DFT results

orthorhombic Sb2Se3 (space group Pnma), Au on Sb's site, on the 4c site with 6 Se neighbours at a mean 2.95 Å by r2SCAN+rVV10 → nearest-neighbour Au–Se distance, charge state -2 2.47 Å, distance of the Au atom from the lattice site, charge -2 1.70 Å